Simulation summary

When the band of the Si-O stretch of OH bonded to Si (mixed with the motion of the slab's own bonds; bend of OH bonded to Si; 7 modes per cell) at the reacting site before the step Hf-O-H* + HfCl4 → Hf-O-HfCl3* + HCl (earlier: HfCl4 binds at O-H and loses Cl as HCl, then H2O replaces the grafted group's Cl with OH, releasing HCl (three times)) on α-cristobalite SiO₂(101) slab bearing 4.9 single silanols (≡Si-OH) per square nanometer of surface (A_cell = 1.6 nm²) is calculated with PBEsol (remark: such values missed their lab check in r2SCAN+rVV10), the harmonic wavenumber (intensity-weighted mean) is 926 cm-1.
When Ag on Cd's site next to P on Te's site in zinc-blende CdTe (F-43m) (charge -1, C3v symmetry, local vibrational mode: the highest of 2, 2-fold degenerate) is calculated with r2SCAN (remark: a nearby empty level may soften the modes too much), the harmonic wavenumber is 280 cm-1 and the harmonic wavenumber (64-site cell, one k-point) is 294 cm-1.
When a gain peak (mostly the antisymmetric C-H stretch of CH3 bonded to C) in the infrared difference spectrum (after less before, reacting groups only, field normal to the surface, 20 cm-1 line width) of the step O-H* + Si(nPr)Cl3 → O-Si(nPr)Cl2* + HCl on hydroxylated α-Al2O3(0001), with 15.3 bridging OH per nm² (1.4 nm² cell) is calculated with r2SCAN+rVV10 (remark: such values missed their lab check in r2SCAN+rVV10; the product may have lower forms), the harmonic wavenumber is 3055 cm-1.
When the Y-H pair (Y_Hf–Hᵢ) in hafnium(IV) oxide (#29) (charge -2, C1 symmetry, local vibrational mode: the highest of 3) is calculated with HSE06 at r2SCAN's lattice, the harmonic wavenumber (96-site cell, one k-point) is 1495 cm-1.
We ran r2SCAN on the B-vacancy pair (B_Ga–V_Ga) in wurtzite gallium mononitride (charge 0, C1 symmetry, local vibrational mode: the 5th highest of 6, in a phonon gap) (remark: its lab check passed, but had no case like this; the ground state's spin is unsure) and found that its harmonic wavenumber is 444 cm-1 and its harmonic wavenumber (¹⁰B in place of ¹¹B at the defect's B) is 448 cm-1.
When the band of the skeletal bend at C bonded to three C and Ru (mixed with the skeletal bend at Ru bonded to five C and two Si; the lower in wavenumber of 2 such; one mode per cell) at the reacting site after the step Si-H* + Ru(EtCp)(dmpd) → Si-Ru(EtCp)* + Hdmpd (dmpd = 2,4-dimethylpentadienyl) on Si(100)-(2×1), with one H on each dimer atom (1.2 nm² cell) is calculated with r2SCAN+rVV10 (remark: the product may have lower forms), the harmonic wavenumber is 441 cm-1 and the harmonic wavenumber with D in place of H is 401 cm-1.
We ran HSE06 on the S-H pair (S_Ge–Hᵢ) in diamond-cubic germanium (#227) (at the measured lattice, charge +1, C3v symmetry, local vibrational mode: the highest of 3, mainly a stretch of Ge-H) (remark: the cell may be too small) and found that its harmonic wavenumber (64-site cell, one k-point) is 2158 cm-1.
When the N-Nb pair (N_O–Nb_Sn) in rutile tin(IV) oxide (charge 0, Cs symmetry, local vibrational mode: the only one, mainly a stretch of Nb-N) is calculated with PBEsol at r2SCAN's lattice (remark: its lab check passed, but had no case like this), the harmonic wavenumber is 871 cm-1.
When the band of the antisymmetric Si-N stretch of N bonded to Hf and two Si (one mode per cell) at the reacting site before the step N-HfCl2(NH2)* + NH3 → N-HfCl(NH2)2* + HCl (earlier: HfCl4 binds at N-H and loses Cl as HCl, then NH3 replaces the grafted group's Cl with NH2, releasing HCl) on β-Si₃N₄(0001) surface terminated with 6.0 NH₂ and 6.0 NH per nm² (A_cell = 1.5 nm²) is calculated with r2SCAN+rVV10 (remark: such values missed their lab check in r2SCAN+rVV10), the harmonic wavenumber is 1064 cm-1 and the harmonic wavenumber with D in place of H is 1063 cm-1.
When the band of the symmetric Ru-F stretch of F bonded to three Ru (2 modes per cell) at the reacting site after the step WF5* → WF4* + F* (earlier: WF6 dissociates at its bond to F) on clean Ru(0001) surface (A_cell = 1.0 nm²) is calculated with PBEsol (remark: such values missed their lab check in r2SCAN+rVV10; the product may have lower forms), the harmonic wavenumber (intensity-weighted mean) is 387 cm-1.
When the band of the rock of CH3 bonded to C (mixed with the C-C stretch of CH3 bonded to C; the highest in wavenumber of 3 such; one mode per cell) at the reacting site before the step O-SiH2(NHtBu)* + H2O → O-SiH2(OH)* + tBuNH2 (earlier: SiH2(NHtBu)2 binds at O-H and loses NHtBu as tBuNH2) on amorphous InGaZnO4 with 6.9 OH per nm² (1.2 nm² cell) is calculated with rev-vdW-DF2 (remark: such values missed their lab check in r2SCAN+rVV10; one small patch, and a learned potential made the glass), the harmonic wavenumber is 1187 cm-1.
We ran HSE06 at r2SCAN's lattice on Hf on In's site next to N on O's site in bixbyite In2O3 (Ia-3) (charge 0, C1 symmetry, local vibrational mode: the only one) (remark: its lab check passed, but had no case like this) and found that its harmonic wavenumber is 718 cm-1.
We ran r2SCAN on Be on Ga's site next to Fe on Ga's site in β-Ga2O3 (C2/m) (charge 0, at a 6-fold site of Ga and a 4-fold site of Ga, C1 symmetry, local vibrational mode: the 2nd highest of 2) (remark: its lab check passed, but had no case like this; may lie within the host's longitudinal optical band) and found that its harmonic wavenumber is 831 cm-1.
We ran PBEsol on the band of the antisymmetric N-C stretch of CH3 bonded to N (mixed with the rock of CH3 bonded to N; the higher in wavenumber of 2 such; one mode per cell) at the reacting site after the step SiMe3* → SiMe2* + Me* (earlier: SiMe3(NMe2) dissociates at its bond to NMe2) on clean Al(111) surface (A_cell = 1.1 nm²) (remark: such values missed their lab check in r2SCAN+rVV10; the product may have lower forms) and found that its harmonic wavenumber is 1109 cm-1.
We ran RPBE at r2SCAN's lattice on C on Si's site next to O on C's site in 3C-SiC (F-43m) (3C polytype, charge +2, C3v symmetry, local vibrational mode: the only one, 2-fold degenerate) (remark: may lie within the host's longitudinal optical band) and found that its harmonic wavenumber is 1020 cm-1.
We ran rev-vdW-DF2 on the band of the bend of CH bonded to two C and Ru (mixed with the C-C stretch of CH bonded to two C and Ru; the 4th highest in wavenumber of 6 such; 2 modes per cell) at the reacting site after the step RuCp2 → Ru(C5H5)* + C5H5* on clean Mo(110) surface (A_cell = 1.1 nm²) (remark: such values missed their lab check in r2SCAN+rVV10; the product may have lower forms) and found that its harmonic wavenumber (intensity-weighted mean) is 992 cm-1.